Simulation summary

1. (112̄0) Sc₄Pt₂AuAg surface [R3̄m], slab thickness = 4.7 Å: LDA work function φ 3.33 eV
2. (1 0 0) BaCuSi surface [P4/nmm], slab thickness = 10.4 Å: HSE06 work function φ 2.74 eV
3. (0 1 0) Pd₅Se surface [C2/m], slab thickness = 6.5 Å: PBEsol work function φ 5.12 eV
4. YbAu2 [I4/mmm], (110) surface, 12.9 Å film: SG4 work function φ 3.38 eV
5. Au₂AgZn, (110) film, approx. thickness 10 Å, Cd instead of the outermost Ag: PBEsol work function φ 4.55 eV
6. (112̄0) CaZnGe surface [P6̄m2], slab thickness = 6.3 Å: vdW-DF3-opt2 work function φ 4.26 eV
7. (1 0 0) FeCoPtNi surface [I4̄m2], slab thickness = 7.3 Å: HSE06 work function φ 4.39 eV
8. Au6AgSn8 [R-3], (10-11) surface, 13.1 Å film: N12 work function φ 3.99 eV